DFT results

transition-state theory on optB88-vdW//r2SCAN+rVV10 run on bare Ru(0001), reaction HfCp2Me2 → Hf(C5H5)Me2* + C5H5* (HfCp2Me2 = bis(cyclopentadienyl)dimethylhafnium) at a full inhibitor layer of acetic acid (bound by AcOH → C2H3O2* + ½ H2; 7.6 per nm²), less one molecule per cell,, 1.57 nm² cell, gas at 10 Pa (remark: not checked against measurements; a surface atom is drawn up, over an unknown barrier; from a constrained structure, not a true saddle; its electronic state is in doubt; the final products' energy is unknown; with estimated vibrations) finished: log10 of the net rate per site in s⁻¹, ignoring competing reactions (150 °C) = -65.7, log10 of the net rate per site in s⁻¹, ignoring competing reactions (250 °C) = -53.8, log10 of the net rate per site in s⁻¹, ignoring competing reactions (350 °C) = -45.7
transition-state theory on rev-vdW-DF2//r2SCAN+rVV10 run on W (110), bare, reaction MoO2Br2 → MoO2Br* + Br*, cell footprint 1.13 nm², gas pressure set to 10 Pa (remark: this method missed its lab check on sticking probabilities; a higher saddle may lie on the way; a lower, reacted state exists; the product can fall back, so it assumes a further step that takes 1 s; the saddle may be that of another motion) finished: log10 of the net rate per site in s⁻¹, ignoring competing reactions (150 °C) = 1.4, log10 of the net rate per site in s⁻¹, ignoring competing reactions (250 °C) = 1.1, log10 of the net rate per site in s⁻¹, ignoring competing reactions (350 °C) = 0.9, log10 of the net rate per site in s⁻¹, ignoring competing reactions (450 °C) = 0.7
transition-state theory on r2SCAN+rVV10 run on clean TiN (100) facet, reaction Co(CO)3(NO) → O* + C3CoNO3*, cell footprint 1.16 nm², gas pressure set to 10 Pa (remark: this method missed its lab check on sticking probabilities; its electronic state is in doubt; other bonds change too; the adsorbed molecule has a nearly broken bond) finished: log10 of the net rate per site in s⁻¹, ignoring competing reactions (150 °C) = 4.3, log10 of the net rate per site in s⁻¹, ignoring competing reactions (250 °C) = 4.2, log10 of the net rate per site in s⁻¹, ignoring competing reactions (350 °C) = 4.2, log10 of the net rate per site in s⁻¹, ignoring competing reactions (450 °C) = 4.2
transition-state theory on r2SCAN+rVV10 run on bare amorphous HfO2 substrate, reaction [C2H6N]* + Ru(EtCp)2 → EtCp* + [C2H6N]Ru(EtCp) (Ru(EtCp)2 = bis(ethylcyclopentadienyl)ruthenium) at a full inhibitor layer of (dimethylamino)trimethylsilane (bound by SiMe3(NMe2) → SiC3H9* + C2H6N*; 0.8 per nm²), cell footprint 1.19 nm², gas pressure set to 10 Pa (remark: not checked against measurements; an unconfirmed saddle; one patch of a glass that a learned potential made; the separated products may be too high; with estimated vibrations) finished: log10 of the net rate per site in s⁻¹, ignoring competing reactions (150 °C) = -32.3, log10 of the net rate per site in s⁻¹, ignoring competing reactions (250 °C) = -26.2, log10 of the net rate per site in s⁻¹, ignoring competing reactions (350 °C) = -22.1
transition-state theory on r2SCAN+rVV10 run on bare Cu(110), reaction [C6H6N]* + MoO2Cl2 → Cl* + [C6H6N]MoO2Cl at a full inhibitor layer of aniline (bound by aniline → C6H6N* + ½ H2; 3.7 per nm²), 1.08 nm² cell, gas at 10 Pa (remark: not checked against measurements; from a constrained structure, not a true saddle; the top may be a constrained point on the way into the layer; with estimated vibrations) finished: log10 of the net rate per site in s⁻¹, ignoring competing reactions (250 °C) = 1.8, log10 of the net rate per site in s⁻¹, ignoring competing reactions (400 °C) = 1.3, log10 of the net rate per site in s⁻¹, ignoring competing reactions (550 °C) = 1.0
transition-state theory on rev-vdW-DF2//r2SCAN+rVV10 run on a-SiO2 with an OH site density of 4.1 sites/nm², reaction O-[C3H9Si]* + Ru(acac)3 → O-Ru(acac)2* + [C3H9Si]acac (Ru(acac)3 = tris(acetylacetonato)ruthenium) at a full inhibitor layer of (dimethylamino)trimethylsilane (bound by SiMe3(NMe2) + H* → SiC3H9* + C2H7N; 2.8 per nm²), less one molecule per cell,, cell footprint 1.45 nm², gas pressure set to 10 Pa (remark: not checked against measurements; a higher saddle may lie on the way; crowded by its periodic images; one patch of a glass that a learned potential made; the slab has a lower form; with estimated vibrations) finished: log10 of the net rate per site in s⁻¹, ignoring competing reactions (150 °C) = -38.4, log10 of the net rate per site in s⁻¹, ignoring competing reactions (250 °C) = -32.0, log10 of the net rate per site in s⁻¹, ignoring competing reactions (350 °C) = -27.5
transition-state theory on optB88-vdW//r2SCAN+rVV10 run on bare amorphous Al2O3, reaction [C6H5N]H* + Ru(EtCp)2 → [C6H5N]Ru(EtCp)* + EtCpH (Ru(EtCp)2 = bis(ethylcyclopentadienyl)ruthenium) at a full inhibitor layer of aniline (bound by aniline → C6H6N* + H*; 2.7 per nm²), less one molecule per cell,, 1.11 nm² cell, gas at 10 Pa (remark: not checked against measurements; crowded by its periodic images; one patch of a glass that a learned potential made; with estimated vibrations) finished: log10 of the net rate per site in s⁻¹, ignoring competing reactions (150 °C) = -30.0, log10 of the net rate per site in s⁻¹, ignoring competing reactions (250 °C) = -21.7, log10 of the net rate per site in s⁻¹, ignoring competing reactions (350 °C) = -17.5